DFT results

(2×1)-reconstructed Si(100) with each dimer atom capped by a single H compared with amorphous SiO<sub>2</sub> bearing 4.1 OH/nm², initial uptake of Si3H8 with no inhibitor, precursor partial pressure 10 Pa / transition-state theory on ωB97M-V//r2SCAN+rVV10 (no better than guessing on published processes) (remark: r2SCAN+rVV10 missed its lab check on sticking probabilities; first steps on ideal surfaces, not a film's selectivity; one patch of a glass that a learned potential made; the slab has a lower form; this approach missed its lab check on selectivity) / log10 uptake rate ratio (H-terminated Si/SiO<sub>2</sub>) at 400 °C: -6.1 / log10 uptake rate ratio (H-terminated Si/SiO<sub>2</sub>) at 500 °C: -5.2 / log10 uptake rate ratio (H-terminated Si/SiO<sub>2</sub>) at 600 °C: -4.5
clean α-Al<sub>2</sub>O<sub>3</sub>(0001) surface, C atom (in CHO2; bonded to H and 2 O) of reacted HCOOH (split into CHO2 (on Al) and H (on O)), adsorbed at a surface density of 0.73 × 10¹⁴ per cm² / HSE06 ΔSCF on r2SCAN+rVV10 geometries (remark: other products may be lower; less sure, as electrons probably drifted into a level that the hole pulls down) / C 1s binding energy (referenced to the vacuum level of the adsorbate-free surface, calibrated to one measured line): 293.76 eV
clean c-TaN(100) with a distorted structure, surface Ta atom (bonded to 5 N and H, and to C of the adsorbate; 0.7 Å below the adsorbate-free surface's top heavy atom) beside intact adsorbed SiMe2(NMe2)2, adsorbed at a surface density of 0.65 × 10¹⁴ per cm² / r2SCAN on r2SCAN+rVV10 geometries (remark: the thin slab distorts; the surface is metastable, as it has a lower form; partly dissociated, with a bond stretched by over 18%) / Ta Bader charge (ground state): 1.64 e / Bader atomic charge q(Ta) in the core-hole final state, hole charge counted: 1.15 e
RuI(CO) + I⁺ dissociation channel of isolated RuI<sub>2</sub>(CO)⁺ / ωB97M-V//ωB97X-D3(BJ) (remark: not checked against measurements; includes a large, rough spin-orbit shift; a ground state's spin is unsure) / energy change on dissociation at 0 K: 3.90 eV
perovskite SrHfO3 with 2 Ta for Hf and 1 Sr vacancy in 8 formula units, lowest arrangement found, stress-free, space group P1, pseudocubic axes a ≤ b ≤ c / r2SCAN+rVV10 (remark: this method missed its lab check; the cell is polar, so this may be a frozen ferroelectric's response) / soft TO mode frequency for E ∥ a: 195 cm-1 / wavenumber of the soft transverse optical phonon polarised along b: 217 cm-1 / soft phonon frequency for polarization along c: 207 cm-1 / relative contribution of the soft mode to the lattice dielectric constant along a: 0.20 / Δε<sub>soft</sub>/ε<sub>ion</sub> along b: 0.14 / soft-mode share of the c-axis lattice permittivity: 0.13
polar orthorhombic (Pca21) ZrO2 with Sc on 3.12% of the cation sites and Ta on 3.12% of the cation sites, stress-free, one quasi-random Zr30ScTaO64 cell, lowest unconstrained path found for polarization reversal in 32 formula units / r²SCAN (remark: not checked against measurements) / polarization switching barrier: 38.5 meV per formula unit
complex formed between Mo(CO)5 and B(OH)(OSiH3)2 prior to their gas-phase reaction to MoH(OB(OSiH3)2)(CO)5, singlet; second reactant: a molecular model of boron's hydroxyl; surface modeled: silica / ωB97X-D3(BJ) / H–O distance (bond broken in the reaction): 0.97 Å / Mayer bond index of the H-O bond that the reaction cleaves: 0.89 / Mo-H bond distance (bond that forms during the reaction): 2.75 Å / Mo-H MBO (bond formed on reaction): 0.03 / Mo-O bond distance (bond that forms during the reaction): 2.39 Å / Mo-O MBO (bond formed on reaction): 0.23
the reaction AlH2I* → AlH2* + I* on Al/Ir-terminated IrAl(110) / harmonic transition-state theory on r2SCAN+rVV10//rev-vdW-DF2 (remark: the same calculation in rev-vdW-DF2 missed its lab check on barriers; the barrier may be far too high, as the path may not begin at the reactant's lowest pose; the saddle is mainly another motion than the bond's breaking) / log10 γ at 300 °C, γ = reaction probability per gas-surface collision: 0.0
Ge-substituted GaAs (F-43m, 3.12% Ge occupancy on the As site, 6.9×10²⁰ cm⁻³), neutral dopants in a periodic supercell, undoped r2SCAN lattice parameters, without SOC / r²SCAN (remark: not checked against measurements) / Fermi level position below the VBM in a rigid-band model of the undoped host with the same number of holes: 0.225 eV / rigid-band density of states at the Fermi level of the undoped host at the same hole concentration: 4.7e+21 per eV per cm³
clean TiSi<sub>2</sub>(001) with the C54 structure, reaction [C5H4N]* + Ru(tmm)(CO)3 → [C5H4N]Ru(tmm)(CO)2* + CO (Ru(tmm)(CO)3 = tricarbonyl(trimethylenemethane)ruthenium) at a full inhibitor layer of pyridine (bound by pyridine → C5H4N* + H*; 3.8 per nm²), 1.57 nm² periodic slab, gas held at 10 Pa / transition-state theory on optB88-vdW//r2SCAN+rVV10 (remark: not checked against measurements; from a constrained structure, not a true saddle; the final products' energy is unknown; the slab has a lower form; with estimated vibrations) / log10 of net reaction events per site per second at 150 °C, disregarding competing reactions: -43.6 / log10 of net reaction events per site per second at 250 °C, disregarding competing reactions: -35.7 / log10 of net reaction events per site per second at 350 °C, disregarding competing reactions: -30.3
disordered RuO<sub>2</sub> on Ru(0001) with an OH density of 3.8 nm⁻² (ruthenium native-oxide model), reaction O-H* + Ru(tmm)(CO)3 → O-Ru(CO)3(tmm·H)* (Ru(tmm)(CO)3 = tricarbonyl(trimethylenemethane)ruthenium) at a full inhibitor layer of bis(dimethylamino)dimethylsilane (bound by SiMe2(NMe2)2 + H* → SiC4H12N* + C2H7N; 1.9 per nm²), less one molecule per cell,, 1.57 nm² periodic slab, gas held at 10 Pa / transition-state theory on r2SCAN+rVV10 (remark: not checked against measurements; from a constrained structure, not a true saddle; one patch of a glass that a learned potential made; other bonds change too; the true top may be higher; with estimated vibrations) / log10 of the back-reaction rate constant in s⁻¹ at 250 °C: 2.3
gaseous RhF2(OH), name: difluoro(hydroxo)rhodium / CCSD(T)//ωB97X-D3(BJ) (remark: not checked against measurements) / VIE: 10.90 eV / electron affinity (vertical): 2.58 eV / adiabatic electron affinity (AEA): 3.07 eV / VDE of the anion: 3.60 eV
gaseous GeHMe3, name: trimethylgermane / ωB97X-D3(BJ) / Hirshfeld atomic charge of Ge: 0.36 e / charge from Hirshfeld population analysis on the lone H bound to the central Ge: -0.08 e / Hirshfeld charge per methyl ligand: -0.09 e
gaseous ScH2(OH), name: dihydrido(hydroxo)scandium / B2GP-PLYP-D3(BJ)//ωB97X-D3(BJ) (remark: not checked against measurements) / VIE: 9.56 eV / adiabatic ionization potential with rearrangement of the cation: 7.23 eV / electron affinity (vertical): 0.29 eV / adiabatic electron affinity (AEA): 0.55 eV / VDE of the anion: 0.81 eV
amorphous InGaZnO4 of low density (5.53 g/cm³), O vacancy (charge +1; the missing O was bonded to 2 Ga and 3 Zn; nearest metals Ga at 1.6 Å, Zn at 2.3 Å, Zn at 2.4 Å, Ga at 2.4 Å and Zn at 2.4 Å) / HSE06 on r2SCAN geometries (remark: not checked against measurements; a learned potential made the glass; this form is never the stable one in HSE06) / square root of the second central moment of the full EPR spectrum due to In, Ga and H hyperfine interactions: 69.5 mT / standard deviation of the complete electron paramagnetic resonance line shape from hyperfine coupling to all indium, gallium and hydrogen nuclei but the single largest contributor: 15.1 mT / normalized participation ratio of the spin density (~170-atom cell): 0.041
pseudomorphic Ni/Ir(110) / r2SCAN+rVV10 (remark: this method missed its lab check on wetting) / ΔE per atom for adding monolayer 1 from unstrained bulk metal (< 0 for wetting): -0.47 eV / energy per atom to add ML 2, referenced to strain-free bulk metal: 0.25 eV / areal energy cost of depositing the first monolayer from the bulk metal (negative if favorable): -0.73 J/m2 / first-layer binding energy per atom with respect to isolated gas-phase atoms (positive if bound): 5.32 eV / energy cost per atom of placing the first monolayer in the second layer, with the substrate's top layer above it: 0.64 eV